Computed values

PET-OMAD-S (machine-learned potential) predicts that ordered Sn0.25Ge0.75 in R3m (+1.5% biaxial strain in the (0001) plane) has a strain energy of 3.963 meV per atom and a mean in-plane normal stress in the tension-positive convention of 1.643 GPa. r2SCAN+D3(BJ) predicts that Hf2 Se6 Sn1 in P-3m1 (+0.5% biaxial strain in the (0001) plane) has a strain energy of 0.575 meV per atom and a mean in-plane normal stress in the tension-positive convention of 0.709 GPa.